DFT results

Q: What does r2SCAN ΔSCF on r2SCAN+rVV10 geometries give for a surface Hf atom (bonded to 4 O and 2 F, and to O of the adsorbate; 0.9 Å below the adsorbate-free surface's top heavy atom) beside intact adsorbed hexafluoroacetylacetone (enol) on fluorinated monoclinic HfO2(001), with 7.6 bridging F per nm² (coverage 0.95 per nm²) (remark: its lab check passed, but had no case like this; one of several forms of this termination; the surface is metastable, as it has a lower form; its calibration, in a metal, may not carry over; at best metastable, as a reacted form is lower; less sure for a transition metal in a compound)?
A: The core-level Hf 4f7/2 binding energy (from the vacuum level of the adsorbate-free surface, calibrated to one measured line) is 22.48 eV.